Simulation summary

| Formula | Space group | System | Theory | Result | experimental value |
|---|---|---|---|---|---|
| AgGa3As2Te2 | P-4m2 | - | r2SCAN+rVV10 | density 5.73 g/cc; energy above the lowest-energy combination of other phases 34 meV/atom; E_coh 3.26 eV per atom | - |
| cubic Al32B | Pm-3m, cubic | nonmagnetic calculation | r2SCAN | density 2.79 g/cc; E_coh 3.63 eV per atom; total density of states (TDOS) at E_F 0.377 per eV per atom | - |
| orthorhombic Cu2MoO4 | Fddd, orthorhombic | - | r2SCAN+U | density 4.19 g/cc; energy above the lowest-energy combination of other phases 76 meV/atom | - |
| tetragonal AgCuZnSnTe4 | I-4, tetragonal | - | r2SCAN | density 5.92 g/cc; energy above the lowest-energy combination of other phases 10 meV/atom; E_coh 2.84 eV per atom | - |
| orthorhombic YCu2Sb2 | Cmcm, orthorhombic | - | r2SCAN | density 7.42 g/cc; energy above the lowest-energy combination of other phases 35 meV/atom; E_coh 3.93 eV per atom; total density of states (TDOS) at E_F 0.23 per eV per atom | - |
| Zr4MoZn3 | Cmmm | - | r2SCAN | density 7.37 g/cc; energy above the lowest-energy combination of other phases -1 meV/atom; E_coh 4.37 eV per atom; total density of states (TDOS) at E_F 0.77 per eV per atom | - |
| Ge | - | - | r2SCAN | density 5.28 g/cc; energy above the lowest-energy combination of other phases 1 meV/atom; E_coh 3.88 eV per atom | density 5.323 g/cm³ (cubic, 298 K), cohesive energy 3.9 eV per atom (approximate value) |
| triclinic AsTeS2 | P1, triclinic | - | r2SCAN | density 3.41 g/cc; E_coh 2.81 eV per atom | - |